DFT results

Crystal, Space group, Functional, Volume [Å³/atom]
monoclinic O₄Ru₃, No. 10, r²SCAN, 11.0